When the D022 Ni3Ta (100) surface (d_slab = 3.6 Å) is calculated with vdW-DF2 (remark: doubtful: it includes the strain energy of another functional's geometry), the specific surface energy is 2.11 J m⁻².

When a (001) slab of scandium bismuth oxide (ScBiO4) [P2/c] (d_slab = 5.3 Å) is calculated with DFT (r2SCAN), the specific surface energy is 1.28 J m⁻².

We ran DFT-PBEsol on a (110) slab of niobium sulfide (Nb5S2) [I4/mmm] (d_slab = 11.8 Å) and found that its specific surface energy is 1.72 J m⁻².

When a (001) slab of OsGa2 intermetallic [Fddd] (d_slab = 8.7 Å) is calculated with LAK (remark: doubtful: it includes the strain energy of another functional's geometry), the specific surface energy is 1.61 J m⁻².

When a (010) slab of titanium copper silicide (Ti4CuSi4) [C2/m] (d_slab = 5.4 Å) is calculated with SG4 (remark: doubtful: it includes the strain energy of another functional's geometry), the specific surface energy is 2.65 J m⁻².

We ran AM05 on a (0001) slab of V2Mo2Al3 intermetallic [R-3m] (d_slab = 12.3 Å) (remark: doubtful: it includes the strain energy of another functional's geometry) and found that its specific surface energy is 2.28 J m⁻².

When a (110) slab of Pt3Ni7 intermetallic [Pmm2] (d_slab = 6.3 Å) is calculated with hybrid DFT (HSE06) (remark: doubtful: it includes the strain energy of another functional's geometry), the specific surface energy is 1.35 J m⁻².

We ran DFT-PBEsol on a (10-10) slab of ZrCuAl intermetallic [P-62m] (d_slab = 17.0 Å) and found that its specific surface energy is 2.22 J m⁻².

We ran AM05 on the (110) surface of Sr2AgGa [P4/mmm] (8.1 Å film) (remark: doubtful: it includes the strain energy of another functional's geometry) and found that its specific surface energy is 0.65 J m⁻².

We ran r2SCAN+rVV10 on the CdNa2SiSe4 (001) surface [I-42m] (d_slab = 9.9 Å) and found that its specific surface energy is 0.88 J m⁻².

We ran DFT-PBEsol on a (100) slab of niobium titanium vanadium oxide (Nb2TiVO8) [Cmmm] (d_slab = 9.9 Å) (remark: doubtful: the cell isn't fully relaxed) and found that its specific surface energy is 0.98 J m⁻².

We ran SevenNet-0 (machine-learned potential) on a (110) slab of Pd3Ni7 intermetallic [C2/m] (d_slab = 10.4 Å) and found that its specific surface energy is 1.79 J m⁻².

When the (010) surface of Zr2TiGeO8 [Cmmm] (10.0 Å film) is calculated with DFT (r2SCAN), the specific surface energy is 1.12 J m⁻².

We ran DFT-PBEsol on the Cu2GeSe2Te (100) surface [Imm2] (d_slab = 8.1 Å) and found that its specific surface energy is 0.37 J m⁻².

We ran DFT-PBEsol on a (110) slab of MnPdAl2 intermetallic [P4/mmm] (d_slab = 6.0 Å) and found that its specific surface energy is 1.90 J m⁻².

When a (100) slab of SrMg2Ag4 intermetallic [I4/mmm] (d_slab = 14.3 Å) is calculated with HISS (remark: doubtful: it includes the strain energy of another functional's geometry), the specific surface energy is 0.89 J m⁻².

We ran r2SCAN+SOC on a (001) slab of Ti3Rh intermetallic [Cmcm] (d_slab = 17.5 Å) (remark: doubtful: it includes the strain energy of another functional's geometry) and found that its specific surface energy is 2.19 J m⁻².

When the CdCu2SiSSe3 (010) surface [Cm] (d_slab = 11.9 Å) is calculated with DFT-PBEsol, the specific surface energy is 0.54 J m⁻².

When the (001) surface of SnS [P4/nmm] (11.5 Å film) is calculated with HISS+SOC (remark: doubtful: it includes the strain energy of another functional's geometry), the specific surface energy is -0.16 J m⁻².

When the t-HfO2 (100) surface (d_slab = 5.3 Å) is calculated with optB88-vdW (remark: doubtful: it includes the strain energy of another functional's geometry), the specific surface energy is 2.15 J m⁻².

When the ordered Sc0.5Ga0.5N (010) surface [C2/m] (d_slab = 7.7 Å) is calculated with DFT (LDA) (remark: doubtful: it includes the strain energy of another functional's geometry), the specific surface energy is 2.65 J m⁻².

When the (010) surface of WAs2 [Cmc21] (17.6 Å film) is calculated with MS-B86bl (remark: doubtful: it includes the strain energy of another functional's geometry), the specific surface energy is 1.04 J m⁻².

We ran DFT (r2SCAN) on a (11-20) slab of cesium sodium mercury fluoride (CsNaHgF6) [P312] (d_slab = 8.9 Å) (remark: doubtful: it includes the strain energy of another functional's geometry) and found that its specific surface energy is 0.27 J m⁻².

When the hexagonal Laves phase Ir2Mg (10-10) surface (d_slab = 13.4 Å) is calculated with optPBE-vdW (remark: doubtful: it includes the strain energy of another functional's geometry), the specific surface energy is 1.90 J m⁻².

We ran DFT (r2SCAN) on a (010) slab of barium zinc antimonide (BaZn2Sb2) [Pnma] (d_slab = 4.5 Å) and found that its specific surface energy is 0.50 J m⁻².

We ran hybrid DFT (HSE06) on a (10-11) slab of barium strontium antimonide (Ba2SrSb2) [P-3m1] (d_slab = 12.3 Å) (remark: doubtful: it includes the strain energy of another functional's geometry) and found that its specific surface energy is 0.41 J m⁻².

We ran DFT-PBEsol on the (110) surface of Ba2FeBiO6 [Fm-3m] (11.7 Å film) (remark: not the ground state) and found that its specific surface energy is 0.75 J m⁻².

When a (10-10) slab of cadmium tin selenide (CdSn3Se4) [R-3m] (d_slab = 4.8 Å) is calculated with PET-OMat-S (machine-learned potential), the specific surface energy is 0.18 J m⁻².

When a (10-11) slab of RuCo6 intermetallic [R-3] (d_slab = 4.1 Å) is calculated with r2SCAN+rVV10 (remark: doubtful: it includes the strain energy of another functional's geometry), the specific surface energy is 2.98 J m⁻².

We ran MACE-MPA-0 (machine-learned potential) on the Au3GeSb (010) surface [P-1] (d_slab = 12.4 Å) (remark: doubtful) and found that its specific surface energy is 0.26 J m⁻².

We ran PET-OMat-S (machine-learned potential) on a (110) slab of hafnium titanium vanadium nitride (HfTi2V2N5) [I4/mmm] (d_slab = 6.3 Å) and found that its specific surface energy is 0.96 J m⁻².

We ran DFT (r2SCAN) on the Al2In3NP4 (010) surface [Cm] (d_slab = 3.9 Å) and found that its specific surface energy is 0.66 J m⁻².